First-principles data

Task: estimate the HSE12s result for a neutral Zn-on-Au antisite (14-fold site) in Mg3Sc2Au2Zn (P-4m2) (32-atom cell).
Answer: density of states within about 0.4 eV of the Fermi level 0.387 states/eV per atom

Q: What does r2SCAN give for USiSe (1 0 0) (I4/mmm) (slab thickness = 3.9 Å) (remark: doubtful: it includes the strain energy of another functional's geometry)?
A: The surface energy is 0.85 J/m².

Q: What does r2SCAN give for ZrSrPI (11$\bar{2}$0) (R3m) (slab thickness = 8.1 Å)?
A: The mean distance to the nearest neighbour is 2.737 Å, the distance between the film's outermost nuclei is 7.107 Å and the shortest distance between two atoms is 2.487 Å.

Task: estimate the r2SCAN+rVV10 result for Cd$_2$SeTe (1 0 0) (Pmn2$_1$) (slab thickness = 8.9 Å).
Answer: electron affinity 4.01 eV

Task: estimate the optB88-vdW result for CuRbC$_2$ (P4/mmm).
Answer: computed smallest direct gap 2.103 eV

Task: estimate the r2SCAN result for a platinum-for-vanadium substitution (Pt$_\text{V}$) in scheelite-type lutetium vanadate (I4$_1$/a) (1 out of 4).
Answer: net spin moment of the cell 1 μB and largest spin moment on one atom 0.346 μB

Q: What does PBEsol give for NbTiGe (P$\bar{6}$2m)?
A: The volume is 16.1 Å³ per atom.

Q: What does r2SCAN give for a neutral Co interstitial in La6CoZn2 (P-62m) (27-atom cell)?
A: The largest shift of a host atom is 0.739 Å.

Task: estimate the PBEsol result for Hf$_3$Fe$_2$Si$_4$ (C2/m).
Answer: volume 14.7 Å³ per atom

Task: estimate the PBEsol result for CoZrGe (0 1 0) (Pnma) (slab thickness = 5.8 Å).
Answer: work function 4.26 eV

Q: What does PET-MAD-S 1.6 (machine-learned potential) give for IrZrP (P$\bar{6}$2m) (remark: without LO-TO splitting)?
A: The top optical phonon is 359 cm⁻¹.

Q: What does HSE06 give for neutral antisite silicon on the platinum sublattice (Si$_\text{Pt}$) (next to 4 Si) in Pt$_7$Sc$_3$Si$_4$ (P$\bar{1}$) (pure-element reservoirs, 28-atom supercell) (remark: doubtful: it includes the strain energy of another functional's geometry)?
A: The defect formation energy is 2.47 eV.

Task: estimate the r2SCAN+rVV10 result for Al$_4$CuMn$_3$ (P4/mmm).
Answer: density of states within about 0.4 eV of the Fermi level 0.427 states/eV per atom, spin polarisation near the Fermi level -22.26 % and largest spin moment on one atom 2.986 μB

Task: estimate the PBEsol result for Al$_2$In$_3$P$_3$Sb$_2$ (Cm) (remark: without LO-TO splitting).
Answer: top optical phonon 414 cm⁻¹

Task: estimate the OFR2 result for neutral helium in an interstitial position (He$_\text{i}$) in Hf$_4$SiN$_3$ (P6$_3$/mmc) (pure-element reservoirs, 64-atom supercell) (remark: doubtful: it includes the strain energy of another functional's geometry).
Answer: defect formation energy 2.93 eV

Q: What does r2SCAN+D4 give for neutral lithium in an interstitial position (Li$_\text{i}$) in Zn$_3$CdBe$_3$S$_7$ (R3m) (pure-element reservoirs, 42-atom supercell) (remark: doubtful: it includes the strain energy of another functional's geometry)?
A: The defect formation energy is 0.69 eV.